With ωB97M-V//PBE0-D3(BJ), we obtain for the gas-phase reaction Cu(C5Me5)2 → Cu(C5Me5) + C5Me5 (remark: not checked against measurements; the functionals disagree widely) a bond dissociation enthalpy (BDE) at 298 K of 201.9 kJ mol⁻¹, a Gibbs free energy of reaction at 298 K and 1 bar of 148 kJ mol⁻¹, a Gibbs free energy of reaction at 500 K and 1 bar of 108 kJ mol⁻¹ and a Gibbs free energy of reaction at 700 K and 1 bar of 67 kJ mol⁻¹.

With ωB97X-D3(BJ), we obtain for gaseous InCl2(OSiH3)⁺ (doublet, cation of: dichloro(siloxo)indium) (remark: the ion is at best metastable) a zero-point vibrational energy (ZPVE) of 0.818 eV, a lowest harmonic frequency of 60 cm^-1 and a highest harmonic frequency of 2337 cm^-1.

With HSE06 on r²SCAN geometries, we obtain for an O atom (bonded to 1 Ga and 3 Zn; 3.00 Å from the defect) at an O vacancy (charge +2; the missing O was bonded to 2 Ga and 1 Zn; nearest metals Ga at 1.9 Å, Ga at 2.0 Å, Zn at 2.7 Å, Zn at 2.8 Å and Zn at 3.2 Å) in melt-quenched amorphous InGaZnO4 (quench rate 3 K/ps) (remark: such values missed their lab check; a learned potential made the glass; the sign means little, as η is near 1) a NQCC C_Q for ¹⁷O of 2.35 MHz.

Calculations on the reaction C2H4* → CH2CH* + H* on Al/Sc-terminated Al3Sc(111) precovered with 13.8 N per nm² (1.16 nm² cell) with rev-vdW-DF2 (remark: the layer has a lower arrangement that the search missed; the barrier may be too high, as the path starts above the reactants' lowest state; the surface itself rearranges; counts from the reactant's rearranged layer; the top may be too high, as its layer is in a higher form than the reactant's; the layer is metastable) yield a TS C···H distance (bond cleavage) of 1.30 Å, an absolute value of the transition-state imaginary frequency, frozen slab of 265 cm^-1, a Bader charge on the adsorbate in the transition state (net) of -1.33 e and a ΔE_ZPE‡ for the forward reaction of -0.11 eV.

With PBE0-D3(BJ)//ωB97X-D3(BJ), we obtain for the gas-phase dissociative electron attachment e⁻ + TiCpMe → TiMe⁻ + Cp (remark: not checked against measurements) a thermochemical threshold E_th(0 K) of 3.62 eV.

With ωB97X-D3(BJ), we obtain for gaseous Ge(NCO)4⁺ (doublet, cation of: tetrakis(isocyanato)germane) a zero-point vibrational energy (ZPVE) of 1.464 eV.

Calculations on the point defect W_Ti in titanium diboride (#191) with PBEsol on r²SCAN geometries (remark: not checked against measurements; may not be converged with the cell's size) yield a solution energy of W relative to bulk W and bulk Ti of 2.01 eV.

With r²SCAN on r²SCAN+rVV10 geometries, we obtain for a free-standing (201) film of 5 cation layers cut from antipolar orthorhombic (Pbca) ZrO2 (indexed on a 10.1 × 5.3 × 5.1 Å cell, bare) (remark: not checked against measurements) an energy of the parent bulk crystal relative to the bulk monoclinic (P21/c) phase of 39.8 meV per cation.

Calculations on the gas-phase dissociative electron attachment e⁻ + ZrMeF → ZrMe + F⁻ with B2GP-PLYP-D3(BJ)//ωB97X-D3(BJ) (remark: not checked against measurements; a ground state's spin is unsure; spin-contaminated) yield a thermochemical threshold E_th(0 K) of 3.37 eV.

Calculations on a surface Ti atom (bonded to 5 N, and to Xe of the adsorbate; 0.1 Å below the adsorbate-free surface's top heavy atom) beside reacted XeF2 (split into Xe (on Ti) and 2 × F (on Ti)) on clean TiN(100) (adsorbate coverage of 0.86 per nm²) with RPBE ΔSCF on r²SCAN+rVV10 geometries (remark: its lab check passed, but had no case like this; other products may be lower) yield a XPS chemical shift of Ti 2p3/2 from the substrate component of 0.05 eV.

Calculations on a vacancy of Hf next to interstitial H in HfSiO4 (I41/amd) (charge 0, spin 1/2, about C1 symmetry, nucleus: Hf with 8 O at 2.11 to 2.27 Å, 4.17 Å from the atom with the most spin) with DD-PBE0 on HSE06 geometries (remark: this charge is never the stable one; the isotropic part lacks core polarization) yield an A_iso(¹⁷⁷Hf) of -1.34 MHz and a dipolar ¹⁷⁷Hf hyperfine coupling constant T (A∥ = a_iso + 2T) of 0.14 MHz.

With r2SCAN, we obtain for the Al-Re compound Al6Re (#63) (remark: not checked against measurements) an electron-phonon interaction constant lambda of 0.444, a λ_tr along the a axis of 0.428, a transport e-ph coupling strength in the b direction, λ_tr,b of 0.447, a transport electron-phonon coupling constant λ_tr along c of 0.505 and an ω_log of 19.6 meV.

Calculations on the reaction (Cp)* → cyclo[CCHCHCHCH]* + H* on Si-terminated NbSi2(10-12) with rev-vdW-DF2 (remark: this method missed its lab check) yield an energy barrier for the surface reaction from the adsorbed initial state of 0.97 eV.

Calculations on an O atom (bonded to 4 In; 2.62 Å from the defect) at interstitial H (charge +1; as a hydroxyl; nearest metals In at 2.4 Å, In at 2.5 Å, In at 2.6 Å, In at 2.8 Å and In at 3.3 Å) in amorphous ternary oxide containing indium and zinc in a mole ratio of 5 to 1 with r2SCAN (remark: not checked against measurements; a learned potential made the glass; without the cell's charged background, about 0.2 eV higher per unit of positive charge; with the core hole its sign may differ) yield an initial-state ΔBE(O 1s) vs. the O mean in the defect-free film of 0.06 eV and an O 1s binding energy shift in the initial-state approximation, relative to the same atom without the defect of -0.02 eV.

With PBEsol on rescaled r²SCAN geometries, we obtain for a freestanding 0.67-nm-thick (110)-oriented thin film of molybdenum (#229) (3-atomic-layer slab, ordered N adsorption on the top side at a coverage of 7.1 × 10¹⁴ atoms/cm²) a Fermi-level DOS normalized per conductor atom of 0.755 states/(eV atom).

Calculations on the Σ37 (610)[001] symmetric tilt grain boundary in CsCl-type NiAl with PBEsol (remark: not checked against measurements) yield a work of separation, W_sep of 3.95 J/m².

With CCSD(T)//ωB97X-D3(BJ), we obtain for gaseous PbI3 (name: lead triiodide) (remark: not checked against measurements) an ionization energy without geometry relaxation of 8.30 eV, an adiabatic ionization potential with rearrangement of the cation of 7.69 eV and an adiabatic electron affinity of 4.32 eV.

Calculations on a Zn atom (bonded to 4 O; 3.92 Å from the defect) at an O vacancy (charge 0; the missing O was bonded to 2 In, 1 Ga and 1 Zn; nearest metals Ga at 1.7 Å, Zn at 1.7 Å, In at 2.5 Å, In at 3.0 Å and Ga at 3.5 Å) in amorphous In-Ga-Zn oxide (In:Ga:Zn = 5:1:3) with LAK on r²SCAN geometries (remark: such values missed their lab check; a learned potential made the glass) yield a ⁶⁷Zn NMR quadrupolar coupling parameter C_Q of 21.0 MHz.

With rev-vdW-DF2, we obtain for a parallel bilayer of GaS on H-MoTe2 midway between AbA BccB and AbA CaaC stacking (stacking listed bottom to top, anions in uppercase, layers strained to a common in-plane lattice constant) (remark: not checked against measurements) an out-of-plane potential difference (top minus bottom, in vacuum) of 7.9 mV.

With r²SCAN+rVV10, we obtain for SiCl4 on bare wurtzite-structured ZnO(10-10) (associative (non-dissociative) adsorption at 0.75 nm⁻²) (remark: at best metastable, as a reacted form is lower in r2SCAN+rVV10) an adsorbate charge state from Bader charge analysis (net charge, electron gain negative) of 0.06 e and a VL shift upon adsorption of -0.53 eV.

Calculations on an O atom (neighbours Ga at 1.84 Å (which has 4 O), Ga at 1.86 Å (4 O), In at 2.17 Å (5 O)) in amorphous ternary oxide containing indium and gallium in a mole ratio of 1 to 1 (quenched sample no. 3, free of defects) with HSE06 ΔSCF on r²SCAN geometries (remark: not checked against measurements; a learned potential made the glass) yield an O 1s core-level shift (CLS) from the mean O binding energy in the pristine film of 0.17 eV.

Calculations on the Al-W compound Al5W (#182) with r²SCAN + defect scattering theory (remark: not checked against measurements; only the initial slope, as a whole at.% may add far less) yield a ρ_0 per at.% excess Al (dilute limit, Al_W antisites) of 111 micro-ohm cm.

With rev-vdW-DF2, we obtain for solid Al(C2H6Te)Cl3 (C2H6Te has SMILES C[Te]C) (molecular crystal, space group Pbcm, 4 formula units per primitive cell) (remark: this method missed its lab check on differences between like compounds; this functional's sublimation energies depend on the pseudopotentials) an E_sub (no ZPE or thermal corrections) of 105.2 kJ mol⁻¹, a sublimation enthalpy ΔH_sub at 298 K of 99.6 kJ mol⁻¹, a rigid-molecule static sublimation energy (in-crystal molecular geometry) of 120.7 kJ mol⁻¹ and a ΔE_relax (isolated molecule, crystal geometry → optimized geometry) of -15.5 kJ mol⁻¹.

With optB88-vdW//r²SCAN+rVV10, we obtain for the reaction Ru(EtCp)2 → C14H17Ru* + H* (by C-H scission; Ru(EtCp)2 = bis(ethylcyclopentadienyl)ruthenium) at a full inhibitor layer of CF3COOH (bound by CF3COOH → C2O2F3* + ½ H2; 6.1 per nm²), less one molecule per cell, on clean Cu(111) (lateral cell area: 1.48 nm²) (remark: not checked against measurements) a transition-state level, with the zero of energy at the separated reactants of 0.32 eV, a shift of the transition-state energy by the inhibitor, inhibited less uninhibited surface, each at its best site of 0.15 eV and a reaction energy to the adsorbed products, relative to the separated reactants of 0.15 eV.